Calculated properties

compound & system & method & calculated E_gap (thin slab, incl. surface states, before reaction) [eV] & slab HOMO energy vs. vacuum before reaction [eV] & slab LUMO energy relative to vacuum before the reaction step [eV] & calculated thin-slab E_g at the TS including surface states [eV] & calculated thin-slab band gap including surface states after the reaction and removal of any gaseous product [eV] & E_HOMO (slab, vs. vacuum, after reaction, any gas product removed) [eV] \\
\hline
(101) surface of α-cristobalite SiO2 with 4.9 Q³ silanols per nm² & reaction O-NbF4* + H2O → O-NbF3(OH)* + HF (co-reactant's ligand exchange; following O-H* + NbF5 → O-NbF4* + HF; the grafted Nb is bonded to one O and one OH of the surface), calculated in a cell of 1.63 square nanometers & HSE06-D3(BJ)//r2SCAN+rVV10 & 5.40 & -9.33 & -3.93 & 5.91 & 5.58 & -9.24 \\